First-principles data

1. ordered Hf0.75Zr0.25O2 (space group Pmm2): PBEsol a-axis lattice constant 3.572 Å, lattice parameter b 7.142 Å, c 5.169 Å, ρ 9.504 g/cc, avg. NN distance r_NN 2.064 Å, minimum first-shell coordination distance d_min of Zr 2.069 Å